With rev-vdW-DF2, we obtain for the elementary step CH2NH2* + * → CH2* + NH2* on Ir(111) (remark: not checked against measurements) a reaction energy for separately adsorbed reactants and products of 0.31 eV.

Calculations on a Hf atom (bonded to 7 O at 2.08 to 2.83 Å; 2.3 Å from the defect's centre; 3.0 Å into the amorphous HfO2 from the electrode's outer plane) at an O vacancy (4.3 Å into the amorphous HfO2 from the electrode's outer plane) in a stack of amorphous HfO2 layer between (001)-oriented TiN electrodes with LAK ΔSCF on r2SCAN geometries (remark: atoms' shifts narrowly missed their lab check; one small model of the interface; the stack has a lower, rebuilt form; without the defect, a final state screened by an electron from the metal, up to 1 eV under the poorly screened one; a final state screened by an electron from the metal, up to 1 eV under the poorly screened one; the frozen core made Hf's shifts 21% too large in test molecules) yield an EB(Hf 4f, with defect) − EB(Hf 4f, same atom without defect) of -0.25 eV.

With PBE0-D3(BJ)/SMD//B3LYP-D4 with 12 explicit outer waters, we obtain for the reaction of [TiO(C2O4)(OH)2]²⁻ with C2H2O4 in water to give [Ti(C2O4)2(OH)2]²⁻ and H2O (ligand, in any protonation state: oxalate) (remark: not checked against measurements, and ωB97M-V/SMD's mean absolute error on binding constants is 1.8 log units) a log10(Keq) at T = 25 °C of 13.0.

Calculations on W segregated to the coincidence interface between Mo(110) and TiN(001) (lowest-energy site, one solute atom per 0.84 nm², 12:10 surface unit cell match, twist angle 26.2°, TiN strain -1.9% and -4.1%) with r²SCAN (remark: an idealized interface, with no sites tried inside the TiN) yield a distance between the tungsten solute and its closest molybdenum neighbor of 2.72 angstrom, a Q_Bader(W solute) of -0.14 e and a W solute Voronoi volume of 16.2 Å^3.